According to optB88-vdW//rev-vdW-DF2, Al(dmap)I adsorbed on Al/Ni-terminated NiAl(110) (dmap: 1-dimethylamino-2-propoxide) (remark: the same calculation in rev-vdW-DF2 missed its lab check) has a formation energy (against Al(s), CH4(g), H2O(g), NH3(g), HI(g) and H2(g)) of -0.33 eV.
At the DFT-HSE06 level, interstitial H near the interface of Si4O5N2 on Si(001) (2.4 Å into the Si from interface 1, bonded to 2 Si at charge +1, bonded to 1 Si at charge -1, Fermi level at the VBM of Si, against H2 molecules) (remark: one site in one model; its depth differs with its charge; not checked against measurements) shows a formation energy for a defect charge of +1 of 0.63 eV and a formation energy for a defect charge of -1 of 2.35 eV.